Within r²SCAN, Hf18Si19 (Pmma, orthorhombic) is found to have a calculated energy band gap of 0.00 eV.
Cu2RhGeSe4 (I-42m, tetragonal) was studied in HSE06, where its largest atom-resolved magnetic moment equals 1.62 μB, its volume magnetization μ_0M equals 0.00 T and its lowest energy among non-FM spin configurations, referenced to FM equals -88 meV per magnetic atom.
Na2Ba3O4 (R-3m) was studied in r2SCAN+rVV10, where its E_form equals -2.34 eV per atom.
LaBiS (P4/nmm, tetragonal) was studied in r2SCAN+rVV10, where its modulus of rigidity (G) equals 42 GPa and its Young's modulus E equals 104 GPa.
SrTa18Mo16As4 (P4/mmm, tetragonal) (ISPIN = 1) was studied in r2SCAN+rVV10, where its volume equals 17.5 Å³ per atom.
The (111) surface plane of YAgSn2 (P4/mmm, tetragonal) was studied in r²SCAN, where its γ_surf equals 0.71 J/m^2.
Within r²SCAN, the (051) surface plane of NbPt2 (Immm, orthorhombic) is found to have a work function of 4.89 eV.
The (001) surface plane of Mg3Co8InB8 (P-1, triclinic) (slab: large) was studied in RPBE, where its adsorption energy of atomic carbon at the GGA-RPBE level equals 2.95 eV, its adsorption energy of atomic oxygen at the GGA-RPBE level equals -1.23 eV and its carbon adsorption energy minus oxygen adsorption energy calculated with the RPBE functional equals 4.18 eV.
Within r²SCAN, Ca4SmAsS4 (I4/m, tetragonal) is found to have a volume of 23.9 Å³ per atom.
LiTmHfSe4 (P4_122, tetragonal) was studied in r2SCAN+rVV10, where its B_0 equals 50 GPa.
KMgTeCl (P2_1/c, monoclinic) was studied in r2SCAN+rVV10, where its E_form equals -1.65 eV per atom.
Within r²SCAN, SrCa2SiO5 (P-4c2) is found to have a density of 3.63 g cm⁻³, a decomposition energy ΔE_d (compound minus competing phases) of 37 meV per atom and a cohesive energy E_c of 6.01 eV per atom.